## clean W(110) surface, reaction Ta(NtBu)(NMe2)3 → C10H26N4Ta* + H* (by C-H scission; Ta(NtBu)(NMe2)3 = (tert-butylimido)tris(dimethylamido)tantalum) at a full inhibitor layer of aniline (bound by aniline → C6H6N* + ½ H2; 2.7 per nm²), less one molecule per cell,, 1.48 nm² of surface per supercell
rev-vdW-DF2//r²SCAN+rVV10 results
remark: not checked against measurements; its electronic state is in doubt
activation barrier (from the adsorbed state): 0.73 eV

## Si(100)-(2×1):Cl with one Cl per dimer atom, reaction Cl* + Si3H8 → SiH3* + SiH2(SiH3)Cl, 1.18 nm² of surface per supercell
optB88-vdW//r²SCAN+rVV10 results
remark: r2SCAN+rVV10 missed its lab check on barriers; a higher saddle may lie on the way; a lower path may exist; other bonds change too; the saddle covers only part of the step
activation barrier (from the adsorbed state): 1.60 eV
transition-state energy (relative to the separated reactants): 1.13 eV

## amorphous Ta2O5 with 4.7 OH per nm², carrying the product of Ru(PhEt)(Et-chd) → RuC8H12* + C8H10* (and then C8H10 leaves to the gas), reaction Ru(Et-chd)* + H2 → RuH(Et-chd·H)*, 1.27 nm² of surface per supercell
HSE06-D3(BJ)//r²SCAN+rVV10 results
remark: not checked against measurements; a barrierless path may exist; a lower path may exist; includes a rearrangement of the surface; one patch of a glass that a learned potential made; the precursor's own reaction is doubtful; the slab has a lower form
activation barrier (from the adsorbed state): 0.85 eV

## fluorine-functionalized amorphous Al$_{2}$O$_{3}$ at a coverage of 7.2 F/nm², reaction F* + Hf(MeCp)2Me(OMe) → Me* + Hf(MeCp)2F(OMe) (Hf(MeCp)2Me(OMe) = methoxo(methyl)bis(methylcyclopentadienyl)hafnium), 2.22 nm² of surface per supercell
HSE06-D3(BJ)//r²SCAN+rVV10 results
remark: r2SCAN+rVV10 missed its lab check on barriers; a lower path may exist; an unconfirmed saddle; one patch of a glass that a learned potential made; the slab has a lower form
activation barrier (from the adsorbed state): 1.61 eV
transition-state energy (relative to the separated reactants): -0.71 eV

## clean TiN(100), reaction ZrCp(NMe2)3 → C11H22N3Zr* + H* (by C-H scission, with the H going to the surface's N; ZrCp(NMe2)3 = (cyclopentadienyl)tris(dimethylamido)zirconium), 1.16 nm² of surface per supercell
RPBE//r²SCAN+rVV10 results
remark: r2SCAN+rVV10 missed its lab check on barriers; crowded by its periodic images
activation barrier (from the adsorbed state): 1.36 eV
transition-state energy (relative to the separated reactants): 2.80 eV

## bare TiC(100), reaction RuCp2 → C10H9Ru* + H* (by C-H scission; RuCp2 = bis(cyclopentadienyl)ruthenium), 1.21 nm² cell
r²SCAN+rVV10 results
remark: this method missed its lab check on barriers
activation barrier (from the adsorbed state): 0.98 eV
transition-state energy (relative to the separated reactants): 0.29 eV

## Si$_{0.5}$Ge$_{0.5}$(100)-(2×1) with the dangling bond of each dimer atom saturated by one H, reaction Si-H* + GeCl4 → Si-GeCl3* + HCl, 1.22 nm² of surface per supercell
r²SCAN+rVV10 results
remark: this method missed its lab check on barriers; one random arrangement of the alloy; other bonds change too
activation barrier (from the adsorbed state): 1.61 eV
transition-state energy (relative to the separated reactants): 1.25 eV

## bare Ru(0001), reaction Ir(acac)3 → C15H20IrO6* + H* (by C-H scission; Ir(acac)3 = tris(acetylacetonato)iridium), 1.57 nm² cell
r²SCAN+rVV10 results
remark: this method missed its lab check on barriers; crowded by its periodic images; the adsorbed molecule has a nearly broken bond
activation barrier (from the adsorbed state): 1.23 eV

## β-Si3N4(0001) with 6.0 OH and 6.0 NH per nm², carrying the product of O-H* + MoCp2H2 → O-MoH(C5H5)2* + H2, reaction MoH(C5H5)2* + H2 → MoH2(C5H5)* + CpH, 1.50 nm² cell
ωB97M-V//r²SCAN+rVV10 results
remark: not checked against measurements; the slab has a lower form
activation barrier (from the adsorbed state): 2.68 eV
transition-state energy (relative to the separated reactants): 2.60 eV
reaction energy (from the separated reactants to the separated products): 1.60 eV

## bare Pt(111), reaction C4H9S* → C4H9* + S* at a full inhibitor layer of butanethiol (bound by BuSH → C4H9S* + ½ H2; 5.4 per nm²), 1.67 nm² cell
RPBE//r²SCAN+rVV10 results
remark: r2SCAN+rVV10 missed its lab check on layers' densities and losses; the reference surface relaxed to a lower form
activation barrier: 0.98 eV

## methylated amorphous SiO2 (a model of SiOCH), with 2.8 Si-CH3 and 1.4 OH per nm², carrying the product of O-H* + CoCp2 → O-Co(C5H5)* + CpH, reaction Co(C5H5)* + H2 → CoH(C5H5)* + H* (with that H on an atom that held the fragment), 1.45 nm² of surface per supercell
HSE06-D3(BJ)//r²SCAN+rVV10 results
remark: not checked against measurements; a spin crossing wasn't calculated; one patch of a glass that a learned potential made; the precursor's own reaction is doubtful; the slab may have a lower form
activation barrier (from the adsorbed state): 0.73 eV
transition-state energy (relative to the separated reactants): 0.91 eV

## Ge(100)-(2×1):H with one H per dimer atom, reaction Ge-H* + HfCl4 → Ge-Cl* + HfHCl3, 1.28 nm² of surface per supercell
HSE06-D3(BJ)//r²SCAN+rVV10 results
remark: r2SCAN+rVV10 missed its lab check on barriers
activation barrier (from the adsorbed state): 1.24 eV
transition-state energy (relative to the separated reactants): 0.45 eV

## amorphous MoO3 with 4.1 OH per nm² (a model of molybdenum's native oxide), carrying the product of O-H* + Ru(C6H6)(chd) → O-Ru(C6H6)(chd·H)*, reaction Ru(C6H6)(chd·H)* + H2 → Ru(chd·H)(H2)* + C6H6, 1.46 nm² of surface per supercell
r²SCAN+rVV10 results
remark: not checked against measurements; a lower path may exist; from a constrained structure, not a true saddle; its electronic state is in doubt; one patch of a glass that a learned potential made; the precursor's own reaction is doubtful
activation barrier (from the adsorbed state): 1.43 eV
transition-state energy (relative to the separated reactants): 1.29 eV

## monoclinic HfO$_{2}$(-111) hydroxylated to 2.3 OH/nm² at terminal sites and 2.3 OH/nm² at bridging sites, reaction C4H9S* + H* → BuSH at a full inhibitor layer of butanethiol (bound by BuSH + OH* → C4H9S* + H2O; 3.8 per nm²), 1.31 nm² of surface per supercell
ωB97M-V//r²SCAN+rVV10 results
remark: r2SCAN+rVV10 missed its lab check on layers' densities and losses; the saddle may be that of another motion
activation barrier: 0.92 eV

## bare cubic TaN(100), distorted, reaction Ru(chd)(CO)3 → C9H7O3Ru* + H* (by C-H scission, on the surface's metal atoms; Ru(chd)(CO)3 = tricarbonyl(1,3-cyclohexadiene)ruthenium), 1.54 nm² cell
RPBE//r²SCAN+rVV10 results
remark: r2SCAN+rVV10 missed its lab check on barriers; a structure isn't fully relaxed; its electronic state is in doubt; other bonds change too; the ideal slab's distortion is peculiar to this cell
activation barrier (from the adsorbed state): 1.62 eV
transition-state energy (relative to the separated reactants): 1.21 eV

## bare C54-TiSi2(001), reaction C5H7O2* + H2 → Hacac + H* at a full inhibitor layer of acetylacetone (enol) (bound by Hacac → C5H7O2* + H*; 2.6 per nm²), 1.57 nm² cell
r²SCAN+rVV10 results
remark: this method missed its lab check on layers' densities and losses; from a constrained structure, not a true saddle; the slab has a lower form
activation barrier (from the adsorbed state): 0.95 eV
transition-state energy (relative to the separated reactants): 0.90 eV